Calculated properties

Q: What does SOGGA give for FeCu<sub>3</sub>Sb<sub>4</sub>Te<sub>4</sub> (space group Pm) (remark: not the ground state)?
A: The enthalpy of formation is 0.11 eV/atom.